{"compound": "Co3Mn3Ni4", "space_group": "P3m1", "method": "MACE-MPA-0 (machine-learned potential)", "elastic constant C44 [GPa]": 66.76, "Poisson's ratio (Hill)": 0.306, "aggregate compressional wave velocity VP [km/s]": 5.665, "transverse sound velocity vt of the polycrystalline aggregate [km/s]": 2.998, "elastic-constant Debye temperature TD [K]": 449.9}